DFT results

Formula, Symmetry, System, Functional, Remark, Substitutional energy [eV]
InGaPAs, "P2221, #17", "Se(As), 1 out of 8", r2SCAN+rVV10, -, 0.43
LaPtGeSi, "P21/m, #11", "Pb(Ge), 1 out of 8", AM05, doubtful: it includes the strain energy of another functional's geometry, 1.19
KBe2BO3F2, "R32, #155", "Ba(K), 1 out of 4", LDA, doubtful: it includes the strain energy of another functional's geometry, 0.78
C15 TaCo2, Fd-3m, "Ru substituting for Co, 1 in 16", MACE-MPA-0 (machine-learned potential), -, 0.10
A15 V3Pd, -, "Ag(Pd), 1 out of 8", AM05, doubtful: it includes the strain energy of another functional's geometry, 1.62
Hf5Ti2C7, "P-1, #2", "Ta(Hf) (site 3 of 3), 1 out of 10", MS-PBEl, doubtful: it includes the strain energy of another functional's geometry, 0.38
TiV8Mo3, "P3m1, #156", "Mn(V) (site 1 of 4), 1 out of 24", BEEF-vdW, doubtful: it includes the strain energy of another functional's geometry, -0.51
BaScAu, "P4/nmm, #129", "Zr(Sc), 1 out of 8", PET-OMat-S (machine-learned potential), -, 0.54
Zr6FeSi2, "P31m, #157", "Pb(Si), 1 out of 6", r2SCAN, -, 1.21
TiMo3Se8, "Pmm2, #25", "As(Se) (site 3 of 4), 1 out of 16", LDA, doubtful: it includes the strain energy of another functional's geometry, 1.44
Zr2NiAl8, P4/mmm, "Mn substituting for Ni, 1 in 4", HSE06, doubtful, 2.56
LaY2In9, "P4/mmm, #123", "Zr(Y), 1 out of 4", HSE06, -, 0.98
RbAgC2, P4/mmm, "N substituting for C, 1 in 16", r2SCAN, -, -0.52
Ta3B4, "Immm, #71", "Cu(Ta) (7-fold site), 1 out of 15", r2SCAN, -, 2.69
beta-bismuth tantalate, -, "Ce(Ta) (site 1 of 2), 1 out of 4", r2SCAN, -, 1.62
Hf6PtAl2, "P-62m, #189", "Ge(Al), 1 out of 6", PET-OMat-S (machine-learned potential), -, -0.73